{"formula": "Si-I", "case": "Al_Si-Co_i pair, charge 0, spin 1, about C3v symmetry, nucleus: Si with 4 Si at 2.36 to 2.39 Å and 1 Co at 2.77 Å, 2.77 Å from the atom with the most spin, mean of 3 alike", "xc": "r2SCAN on HSE06 geometries", "net spin on the atom (in its Voronoi cell) [electrons]": -0.004}